Simulation summary

H3O⁺-assisted hydrolysis of Si(OH)3–NHCH3 (a cluster mimicking SiCN) at the Si–N bond in water, 3 additional explicit H₂O, etchant at 1 mol L⁻¹, associative reaction path; PBE0-D3(BJ)/SMD//B3LYP-D4 (remark: this method missed its lab check; ωB97M-V's Si-N barriers are far below those from measured etch rates); Gibbs energy barrier at 25 °C (largest rise from the reactants or any minimum reached first): 38.5 kJ/mol; log10 of the Eyring rate per bond in s⁻¹ (25 °C, 1 mol/L of etchant): 6.1
diamond cubic Si, (v_Si + Sb_Si) complex, charge 0, spin 1/2, about Cs symmetry, nucleus: Si with 4 Si at 2.34 to 2.38 Å, 5.92 Å from the atom with the most spin, mean of 2 alike; HSE06 (remark: the ground state is unsure; the isotropic part lacks core polarization); isotropic ²⁹Si hyperfine coupling a: -12.3 MHz; axial ²⁹Si hyperfine coupling b (A∥ = a + 2b): -2.76 MHz
Mg3Au [P-3c1, trigonal], geometry optimized at the r²SCAN level; r²SCAN; ballistic conductance per area (across the (0001) plane): 0.401 ×10¹⁵ S/m²; ballistic conductance per area (across the (10-10) plane): 0.470 ×10¹⁵ S/m²; ballistic conductance per area (across the (11-20) plane): 0.484 ×10¹⁵ S/m²; ballistic conductance per area (across the (10-11) plane): 0.460 ×10¹⁵ S/m²
a free-standing (001) film of 6 cation layers cut from polar orthorhombic (Pca21) ZrO2, polar axis c, 1×2 cell, with 2 × (OH⁻ added on the positive face and H⁺ added on the negative face), doped with 1 Al for Zr and 1 interstitial H per 53 Å² cell, dopants in the outermost cation layer at the polarization's negative face; r2SCAN on r2SCAN+rVV10 geometries (remark: not checked against measurements; sensitive to the arrangement of H); change on doping in the vacuum-level step (polarization's positive face minus polarization's negative face): -1.42 eV
Co [P6_3/mmc, hexagonal], cleavage along a (0001) plane doped with P at Co sites, P coverage 4.78 atoms nm⁻² or 1 per 4 primitive 1×1 cells, no net cell charge, cleavage through a 1.98 Å interlayer gap; r2SCAN on rescaled PBEsol geometries (remark: not checked against measurements); relaxed work of separation (both faces together): 3.55 J/m²
amorphous In-Ga-Zn-O (In:Ga:Zn = 1:1:4), O atom (bonded to 1 Ga and 2 Zn; 2.87 Å from the defect) at interstitial H (charge -1; as H on metal; nearest metals Ga at 1.5 Å, Ga at 2.3 Å, Zn at 2.5 Å, Zn at 3.0 Å and Ga at 3.1 Å); r²SCAN (remark: not checked against measurements; a learned potential made the glass; usually not the lowest form at this charge; without the cell's charged background, about 0.2 eV higher per unit of positive charge; with the core hole its sign may differ); initial-state O 1s binding-energy shift (relative to its element's mean in the defect-free film): -0.32 eV; initial-state O 1s binding-energy shift (relative to the same atom without the defect): -0.03 eV
reaction Ru(EtCp)(dmpd)* + O* → Ru(CH3C(CH)CHC(CH2)CH3)(EtCp)* + OH* on Ru(0001) precovered with 5.0 O per nm², 1.59 nm² cell, dmpd: 2,4-dimethylpentadienyl; harmonic transition-state theory on rev-vdW-DF2 (remark: this method missed its lab check on clean surfaces' barriers; may be too fast, as any rise to the separated fragments isn't counted); log10 of the forward rate constant in s⁻¹ (200 °C, per site at unit coverages): 1.5; log10 of the forward rate constant in s⁻¹ (300 °C, per site at unit coverages): 3.5; log10 of the forward rate constant in s⁻¹ (400 °C, per site at unit coverages): 4.9
N(CH3)2/C54-TiSi2(131) (Si/Ti-terminated, axis convention a < b < c); r2SCAN+rVV10//rev-vdW-DF2 (remark: the same calculation in rev-vdW-DF2 missed its lab check); formation energy (against CH4(g), NH3(g) and H2(g)): 0.93 eV